| compound | system | method | remark | log10 of the net rate per site in s⁻¹ at 150 °C, ignoring competing reactions | log10 of the net rate per site in s⁻¹ at 250 °C, ignoring competing reactions | log10 of the net rate per site in s⁻¹ at 350 °C, ignoring competing reactions | log10 of the net rate per site in s⁻¹ at 450 °C, ignoring competing reactions |
|---|---|---|---|---|---|---|---|
| methylated a-SiO2 slab modeling SiOCH, bearing 2.8 Si-CH3 groups and 1.4 OH groups per nm² | reaction O-H* + Ge2H6 → O-GeH2(GeH3)* + H2, 1.45 nm² cell, gas at 10 Pa | transition-state theory on rev-vdW-DF2//r2SCAN+rVV10 | this method missed its lab check on sticking probabilities; one patch of a glass that a learned potential made; the slab may have a lower form | -17.0 | -13.8 | -11.5 | -9.9 |